Crystal; Case; Theory; Remark; Result
amorphous In-Ga oxide (In:Ga = 1:5); "Ga atom (bonded to 5 O; 3.55 Å from the defect) at an O vacancy with one H 2.8 Å away (charge -1; as H on metal; the missing O was bonded to 3 Ga; the metals nearest to the vacant site are Ga at 1.5 Å, Ga at 1.7 Å, Ga at 2.2 Å, Ga at 3.2 Å and Ga at 3.3 Å)"; LAK on r2SCAN geometries; "such values missed their lab check; a learned potential made the glass; metals trap two of the electrons, and in HSE06 such forms are almost never as stable as charge +1; the sign means little, as η is near 1"; quadrupole coupling C_Q of ⁷¹Ga -9.5 MHz
amorphous In-Ga-Zn oxide (In:Ga:Zn = 1:4:1); Ga atom (bonded to 4 O at 1.82 to 1.86 Å) (the lower in coupling of 2 such), defect-free, quenched sample 7; r2SCAN with semicore states; "such values missed their lab check; a learned potential made the glass"; quadrupole coupling C_Q of ⁷¹Ga 5.1 MHz
amorphous gallium-zinc oxide (1:1 Ga:Zn); "Ga atom (bonded to 4 O; 2.37 Å from the defect) at interstitial H (charge +1; as a hydroxyl; nearest metals Ga at 2.4 Å, Zn at 2.6 Å, Ga at 3.2 Å, Zn at 3.4 Å and Zn at 3.6 Å)"; LAK on r2SCAN geometries; "such values missed their lab check; a learned potential made the glass; includes a lasting rearrangement of the glass"; quadrupole coupling C_Q of ⁷¹Ga 16.4 MHz
amorphous Ga2O3; Ga atom (bonded to 5 O at 1.89 to 2.16 Å) (the lower in coupling of 2 such), defect-free, quenched sample 6; r2SCAN with semicore states; "such values missed their lab check; a learned potential made the glass"; quadrupole coupling C_Q of ⁷¹Ga -19.3 MHz
amorphous gallium-zinc oxide (2:1 Ga:Zn); Ga atom (bonded to 4 O at 1.83 to 1.86 Å), quenched sample no. 5, free of defects; r2SCAN with semicore states; "such values missed their lab check; a learned potential made the glass"; quadrupole coupling C_Q of ⁷¹Ga -8.1 MHz
a-In–Ga–Zn–O with cation ratio In:Ga:Zn = 2:3:1; Ga atom (bonded to 5 O at 1.85 to 2.02 Å), quenched sample no. 8, free of defects; LAK on r2SCAN geometries; "such values missed their lab check; a learned potential made the glass"; quadrupole coupling C_Q of ⁷¹Ga -13.8 MHz
amorphous gallium-zinc oxide (5:1 Ga:Zn); "Ga atom (bonded to 4 O; 3.00 Å from the defect) at an O vacancy holding two H (charge 0; as two H on metals; the missing O was bonded to 2 Ga and 1 Zn; nearest metals Ga at 1.7 Å, Ga at 1.9 Å, Zn at 2.0 Å, Ga at 3.0 Å and Ga at 3.2 Å)"; DFT-r2SCAN; "such values missed their lab check; a learned potential made the glass"; "quadrupole coupling C_Q of ⁷¹Ga 14.1 MHz; field-gradient asymmetry η 0.87"
amorphous indium-gallium oxide (2:1 In:Ga); "Ga atom (bonded to 4 O; 3.08 Å from the defect) at interstitial H (charge +1; as a hydroxyl; nearest metals Ga at 2.6 Å, In at 2.7 Å, In at 2.8 Å, In at 2.8 Å and Ga at 3.1 Å)"; LAK on r2SCAN geometries; "such values missed their lab check; a learned potential made the glass"; quadrupole coupling C_Q of ⁷¹Ga 7.9 MHz
amorphous In-Ga oxide (In:Ga = 1:2); "Ga atom (bonded to 5 O; 3.26 Å from the defect) at an O vacancy holding one H (charge +1; as H on metal; the missing O was bonded to 1 In and 2 Ga; nearest metals Ga at 1.8 Å, Ga at 1.9 Å, In at 2.1 Å, Ga at 3.0 Å and Ga at 3.3 Å)"; LAK on r2SCAN geometries; "such values missed their lab check; a learned potential made the glass"; quadrupole coupling C_Q of ⁷¹Ga 11.6 MHz
amorphous Ga-Zn oxide (Ga:Zn = 1:2); "Ga atom (bonded to 4 O; 3.65 Å from the defect) at an O vacancy holding one H (charge +1; as H on metal; the missing O was bonded to 1 Ga and 2 Zn; nearest metals Ga at 1.8 Å, Zn at 1.9 Å, Zn at 2.6 Å, Zn at 3.4 Å and Ga at 3.4 Å)"; HSE06 on r2SCAN geometries; "such values missed their lab check; a learned potential made the glass"; quadrupole coupling C_Q of ⁷¹Ga 19.8 MHz
amorphous In-Ga-Zn oxide (In:Ga:Zn = 3:2:1); "Ga atom (bonded to 4 O; to 5 O without the defect; 2.04 Å from the defect) at an O vacancy (charge +2; the missing O was bonded to 2 In, 1 Ga and 1 Zn; nearest metals Ga at 2.0 Å, In at 2.1 Å, Zn at 2.2 Å, In at 2.2 Å and In at 3.4 Å)"; DFT-r2SCAN; "such values missed their lab check; a learned potential made the glass; the sign means little, as η is near 1"; "quadrupole coupling C_Q of ⁷¹Ga -24.6 MHz; field-gradient asymmetry η 0.91"
a-In–Ga–Zn–O with cation ratio In:Ga:Zn = 1:2:1; "Ga atom (bonded to 4 O; 3.90 Å from the defect) at interstitial H (charge -1; as a hydroxyl; nearest metals Ga at 2.3 Å, Ga at 2.3 Å, Zn at 2.8 Å, Zn at 3.0 Å and In at 3.0 Å)"; DFT-r2SCAN; "such values missed their lab check; a learned potential made the glass; metals trap two of the electrons, and in HSE06 such forms are almost never as stable as charge +1; includes a lasting rearrangement of the glass"; "quadrupole coupling C_Q of ⁷¹Ga -17.8 MHz; field-gradient asymmetry η 0.79"